First-principles data

La2Au3ZnSi4 (P-4m2) was studied in r2SCAN, where its volume equals 19.5 Å³/atom.
Gd2NBr2 (P-3m1) was studied in r²SCAN+rVV10, where its volume equals 23.0 Å³/atom.
Rb2Hg2PdBr2Cl6 (C2/m) was studied in r²SCAN+rVV10, where its volume equals 27.9 Å³/atom.
PuTiO3Cl (C2/m) was studied in r²SCAN+U, where its volume equals 15.9 Å³/atom.